Computed values

When CuAg2InP2O8 in C2/m is calculated with MACE-MPA-0 (machine-learned potential) (remark: doubtful: the cell and its end members may not have kept one structure), the enthalpy of mixing ΔH_mix from the C2/m end members Ag3InP2O8 and Cu3InP2O8 is -25.45 meV/atom.